When intermetallic Sc3Au4In (P4/mmm) is calculated with r2SCAN, the unscreened intraband plasma energy is 4.89 eV, the energy of the lowest plasmon mode is 11.81 eV, the localised surface plasmon Q factor (−ε1/ε2) for 633 nm light is 0.21, the absorptance averaged over the solar spectrum in the opaque limit is 41 %, the visible light transmittance of a 10 nm film is 39 % and the spectral width of the indefinite-permittivity range is 0.00 eV.